Computed values

a 4-layer stack of GaS in AbbA BccB AbbA BaaB stacking, sites lettered from the bottom, anions in capitals / r²SCAN+rVV10 (remark: not checked against measurements) / average electrostatic potential at the atoms of layer 2 relative to those of layer 1 (layers numbered from the bottom) -4.4 mV / upward e⁻ transfer (layer 1 → layer 2) 0.50 ×10¹² cm⁻² / average electrostatic potential at the atoms of layer 3 relative to those of layer 2 (layers numbered from the bottom) 11.6 mV / upward e⁻ transfer (layer 2 → layer 3) -0.54 ×10¹² cm⁻² / average electrostatic potential at the atoms of layer 4 relative to those of layer 3 (layers numbered from the bottom) -6.6 mV / upward e⁻ transfer (layer 3 → layer 4) 0.03 ×10¹² cm⁻²